Crystal, Symmetry, Method, Remark, Result
monoclinic GaCl₃, C2/m, HSE, -, computed smallest valence-to-conduction band separation at the same k-point 5.65 eV
orthorhombic LaCuSiS₄, Ama2, HSE, -, computed smallest valence-to-conduction band separation at the same k-point 2.73 eV
cubic Sr₂Sn, Fm-3m, GGA-PBE, -, computed smallest valence-to-conduction band separation at the same k-point 0.50 eV
rhombohedral Na₂Pb(CO₃)₂, R-3, HSE, -, computed smallest valence-to-conduction band separation at the same k-point 4.90 eV
monoclinic Ag₂ZrSe₃, C2/m, HSE, -, computed smallest valence-to-conduction band separation at the same k-point 1.11 eV
cubic Th₃Pd₃As₄, I-43d, HSE, -, computed smallest valence-to-conduction band separation at the same k-point 1.71 eV
CuFeCl4, C2/c, r2SCAN+U, -, computed smallest valence-to-conduction band separation at the same k-point 0.37 eV
1T-ZrS2, P-3m1, HSE, -, computed smallest valence-to-conduction band separation at the same k-point 2.38 eV
tetragonal BiCdO₂Cl, P4mm, HSE06+D3, -, computed smallest valence-to-conduction band separation at the same k-point 4.03 eV; mass density 6.59 g cm⁻³
tetragonal Rb₄Na₂Pd₃H₆, I4/mmm, HSE, -, computed smallest valence-to-conduction band separation at the same k-point 1.69 eV
Sr3Co2O6, Immm, r²SCAN, -, computed smallest valence-to-conduction band separation at the same k-point 0.72 eV
rutile-type VF₂, -, r2SCAN+U, -, computed smallest valence-to-conduction band separation at the same k-point 2.66 eV
monoclinic H₃B₇O₉, C2, GGA-PBE, -, computed smallest valence-to-conduction band separation at the same k-point 5.74 eV
triclinic Fe₃GaS₆, P1, HSE, -, computed smallest valence-to-conduction band separation at the same k-point 2.09 eV
ScCdSbTe, P3m1, HSE, -, computed smallest valence-to-conduction band separation at the same k-point 1.31 eV; mass density 5.63 g cm⁻³
Rb2CuInBr6, R-3, HSE, -, computed smallest valence-to-conduction band separation at the same k-point 0.73 eV
orthorhombic HfTa₂O₆F₂, Cmm2, HSE, -, computed smallest valence-to-conduction band separation at the same k-point 5.19 eV
monoclinic Li₂Ca₃Sb₄, P2₁/c, r2SCAN+rVV10, -, computed smallest valence-to-conduction band separation at the same k-point 0.57 eV
orthorhombic Th₂(CN₂)N₂, Fmmm, HSE, -, computed smallest valence-to-conduction band separation at the same k-point 3.14 eV
tetragonal RbLuF₄, P4/mmm, HSE, -, computed smallest valence-to-conduction band separation at the same k-point 8.25 eV; mass density 5.85 g cm⁻³; decomposition energy (negative if stable) 48 meV per atom
FrBiF6, Fm-3m, HSE, -, computed smallest valence-to-conduction band separation at the same k-point 5.75 eV
Rb2CuSbBr6, Fm-3m, HSEsol, -, computed smallest valence-to-conduction band separation at the same k-point 2.38 eV; computed band gap in the presence of spin-orbit coupling 1.04 eV; mass density 4.45 g cm⁻³; decomposition energy (negative if stable) 42 meV per atom
tetragonal TmAgTe₂, P-42₁m, HSE, 4f levels left out, computed smallest valence-to-conduction band separation at the same k-point 1.43 eV
NaHS, Ama2, HSE, -, computed smallest valence-to-conduction band separation at the same k-point 4.37 eV